[ωB97M-V//ωB97X-D3(BJ)] gaseous RhClBr, name: bromochlororhodium: Rh 4d share of the extra electron's orbital in the relaxed anion = 61 %, Rh 5s share of the extra electron's orbital in the relaxed anion = 26 %, Cl 3p share of the extra electron's orbital in the relaxed anion = 6 %, Br 4p share of the extra electron's orbital in the relaxed anion = 6 %, root-mean-square radius of the extra electron's orbital in the relaxed anion = 1.5 Å
[ωB97M-V//ωB97X-D3(BJ)] gaseous RhOCl, name: chlorooxorhodium: Rh 4d share of the extra electron's orbital in the relaxed anion = 45 %, Rh 5s share of the extra electron's orbital in the relaxed anion = 34 %, O 2p share of the extra electron's orbital in the relaxed anion = 18 %, root-mean-square radius of the extra electron's orbital in the relaxed anion = 1.5 Å
[ωB97M-V//ωB97X-D3(BJ)] gaseous Rh(CO)2, name: dicarbonylrhodium: Rh 4d share of the extra electron's orbital in the relaxed anion = 71 %, Rh 5s share of the extra electron's orbital in the relaxed anion = 25 %, root-mean-square radius of the extra electron's orbital in the relaxed anion = 1.4 Å
[ωB97M-V//ωB97X-D3(BJ)] gaseous Rh(O2CH)3, name: tris(formato)rhodium: Rh 4d share of the extra electron's orbital in the relaxed anion = 82 %, O 2p share of the extra electron's orbital in the relaxed anion = 15 %, root-mean-square radius of the extra electron's orbital in the relaxed anion = 1.3 Å
[ωB97M-V//ωB97X-D3(BJ)] gaseous RhCl(NH2), name: amidochlororhodium: Rh 4d share of the extra electron's orbital in the relaxed anion = 95 %, Cl 3p share of the extra electron's orbital in the relaxed anion = 4 %, root-mean-square radius of the extra electron's orbital in the relaxed anion = 1.1 Å
[ωB97M-V//ωB97X-D3(BJ)] gaseous RhS, name: rhodium monosulfide: Rh 4d share of the extra electron's orbital in the relaxed anion = 43 %, Rh 5s share of the extra electron's orbital in the relaxed anion = 41 %, S 3p share of the extra electron's orbital in the relaxed anion = 15 %, root-mean-square radius of the extra electron's orbital in the relaxed anion = 1.8 Å
[ωB97M-V//ωB97X-D3(BJ)] gaseous RhBr2, name: rhodium dibromide: Rh 4d share of the extra electron's orbital in the relaxed anion = 62 %, Rh 5s share of the extra electron's orbital in the relaxed anion = 25 %, Br 4p share of the extra electron's orbital in the relaxed anion = 12 %, root-mean-square radius of the extra electron's orbital in the relaxed anion = 1.5 Å
[ωB97M-V//ωB97X-D3(BJ)] gaseous Rh(OH)3, name: trihydroxorhodium: Rh 4d share of the extra electron's orbital in the relaxed anion = 79 %, O 2p share of the extra electron's orbital in the relaxed anion = 11 %, Rh 5s share of the extra electron's orbital in the relaxed anion = 7 %, root-mean-square radius of the extra electron's orbital in the relaxed anion = 1.2 Å
[ωB97M-V//ωB97X-D3(BJ)] gaseous RhF5, name: rhodium pentafluoride: Rh 4d share of the extra electron's orbital in the relaxed anion = 59 %, F 2p share of the extra electron's orbital in the relaxed anion = 40 %, root-mean-square radius of the extra electron's orbital in the relaxed anion = 1.4 Å
[ωB97M-V//ωB97X-D3(BJ)] gaseous RhF2(OH), name: difluoro(hydroxo)rhodium: Rh 4d share of the extra electron's orbital in the relaxed anion = 76 %, F 2p share of the extra electron's orbital in the relaxed anion = 11 %, Rh 5s share of the extra electron's orbital in the relaxed anion = 8 %, root-mean-square radius of the extra electron's orbital in the relaxed anion = 1.2 Å
[ωB97M-V//ωB97X-D3(BJ)] gaseous Rh(iPr-amd)(CO), name: carbonyl(N,N'-diisopropylacetamidinato)rhodium: Rh 4d share of the extra electron's orbital in the relaxed anion = 44 %, Rh 5s share of the extra electron's orbital in the relaxed anion = 30 %, N 2p share of the extra electron's orbital in the relaxed anion = 7 %, C 2p share of the extra electron's orbital in the relaxed anion = 7 %, root-mean-square radius of the extra electron's orbital in the relaxed anion = 1.8 Å
[ωB97M-V//ωB97X-D3(BJ)] gaseous Rh(Me-amd)(CO), name: carbonyl(N,N'-dimethylacetamidinato)rhodium: Rh 4d share of the extra electron's orbital in the relaxed anion = 46 %, Rh 5s share of the extra electron's orbital in the relaxed anion = 32 %, N 2p share of the extra electron's orbital in the relaxed anion = 6 %, C 2p share of the extra electron's orbital in the relaxed anion = 5 %, root-mean-square radius of the extra electron's orbital in the relaxed anion = 1.8 Å
[ωB97M-V//ωB97X-D3(BJ)] gaseous RhMe(CO)2, name: dicarbonyl(methyl)rhodium: Rh 4d share of the extra electron's orbital in the relaxed anion = 32 %, C 2p share of the extra electron's orbital in the relaxed anion = 28 %, C 2s share of the extra electron's orbital in the relaxed anion = 13 %, Rh 5s share of the extra electron's orbital in the relaxed anion = 10 %, O 2p share of the extra electron's orbital in the relaxed anion = 7 %, share of the extra electron's orbital in the relaxed anion that lies outside the free atoms' occupied shells = 10 %
[ωB97M-V//ωB97X-D3(BJ)] gaseous Rh(CO)(PMe3), name: carbonyl(trimethylphosphine)rhodium: Rh 4d share of the extra electron's orbital in the relaxed anion = 65 %, Rh 5s share of the extra electron's orbital in the relaxed anion = 21 %, C 2s share of the extra electron's orbital in the relaxed anion = 4 %, root-mean-square radius of the extra electron's orbital in the relaxed anion = 1.6 Å
[ωB97M-V//ωB97X-D3(BJ)] gaseous Rh(CO)(PF3), name: carbonyl(trifluorophosphine)rhodium: Rh 4d share of the extra electron's orbital in the relaxed anion = 72 %, Rh 5s share of the extra electron's orbital in the relaxed anion = 13 %, root-mean-square radius of the extra electron's orbital in the relaxed anion = 1.4 Å